At the HISS level, a nearest-neighbor B_Al–V_N pair in wurtzite aluminum nitride (spin state with total moment 1 μB for defect charge 0 and 0 μB for defect charge -1) (remark: a lower electronic state was found; such values missed their lab check) shows a relaxation energy (charge 0, from the geometry of charge -1) of 1.86 eV and a relaxation energy (charge -1, from the geometry of charge 0) of 1.56 eV. According to DD-r²SCAN, F on O's site next to interstitial H in alpha-Al2O3 (R-3c) (net spin 0 μB at charge +2 and 1 μB at charge +1, in a metastable form at charge +2) (remark: one charge is never the lowest (negative U); the pair isn't bound at some charges; such values missed their lab check) has a relaxation energy (charge +2, from the geometry of charge +1) of 4.90 eV.